Computed values

MgZnHg$_4$S$_5$Se (Cm); LDA (remark: doubtful: it includes the strain energy of another functional's geometry); E$_{mix}$ (ref. MgZn$_5$S$_5$Se and MgHg$_5$S$_5$Se, both Cm) 3.679 meV per atom